Calculated properties

We ran r²SCAN+rVV10 with HSE06 band edges on Zr(0001)/cubic C(111) (remark: this method failed a lab check: a barrier's change between two metals on one substrate) and found that its electron barrier is 4.08 eV and its hole barrier is 1.23 eV. When Zr on C (diamond) is measured, the Schottky barrier for holes is 0.9 eV (single crystal, (100) face, oxygen-terminated surface, UPS). When Rb2Se(111) deposited on hexagonal MoTe2(0001) is calculated with r²SCAN+rVV10, the work of separation is 0.217 J/m², the shortest distance across is 3.59 Å and the interface dipole is -1.32 eV. When NaCl(110) deposited on CuInS2(110) is calculated with r²SCAN+rVV10, the work of separation is 0.692 J/m², the shortest distance across is 2.57 Å and the interface dipole is -1.18 eV. When ZnTe/InAs, pseudomorphic on InAs(110) is calculated with HSE06 + spin-orbit coupling (remark: this method failed a lab check: barrier for electrons), the electron barrier from the first layer into the second is -1.57 eV.